First-principles data

monoclinic HfO$_{2}$ (space group P2$_{1}$/c, no. 14), complex of Ti replacing Hf and Mg replacing Hf, net spin 0 μB at charge 0 and 1 μB at charge -1, in a metastable form at charge 0
functional: HISS
remark: may be a broken-symmetry spin state; one charge is never the lowest (negative U); the host also self-traps holes; such values missed their lab check
vertical photoionization energy for hole emission from charge state 0: 2.55 eV

baddeleyite (O$_{2}$Zr), native O interstitial, net spin 1 μB at charge +1 and 0 μB at charge 0
functional: DD-r2SCAN
remark: one charge is never the lowest (negative U); the host also self-traps holes; such values missed their lab check
vertical photoionization energy for hole emission from charge state +1: 3.12 eV